## α-cristobalite SiO2(101) with OSiMe3 and OH coverages of 2.4 and 2.4 nm⁻², C atom (bonded to 2 H, C and Al; C-C 1.53 Å, C-Al 1.97 Å; one of 2 alike) of intact adsorbed AlEt3, coverage 0.61 per nm²
r2SCAN+rVV10 results
remark: one of several forms of this termination
d(C–H): 1.10 Å
vertical distance above the highest heavy atom of the adsorbate-free surface: -0.6 Å